DFT results

PBE0-D3(BJ)//ωB97X-D3(BJ) predicts that gaseous Hf(NMe2)(OH)3 (name: (dimethylamido)trihydroxohafnium) (remark: not checked against measurements) has a first vertical ionization energy of 7.85 eV and an adiabatic ionisation potential (AIP) of 7.30 eV.
B2GP-PLYP-D3(BJ)//ωB97X-D3(BJ) gives gaseous Zr(CH2SiMe3)Cl3 (name: trichloro(trimethylsilylmethyl)zirconium) (remark: not checked against measurements) a first vertical ionization energy of 9.64 eV, an adiabatic IE with rearrangement upon ionization of 8.83 eV, a vertical EA of 0.56 eV, an adiabatic electron affinity of 1.17 eV and an anion VDE of 1.76 eV.
r2SCAN-D4//ωB97X-D3(BJ) gives gaseous Al(iBu)3 (name: triisobutylaluminium (TIBA)) (remark: this method's mean absolute error is over its lab check's limit) a first vertical ionization energy of 8.20 eV.
B2GP-PLYP-D3(BJ)//ωB97X-D3(BJ) predicts that gaseous Al(NH2)3 (name: triamidoaluminium) has a first vertical ionization energy of 9.21 eV.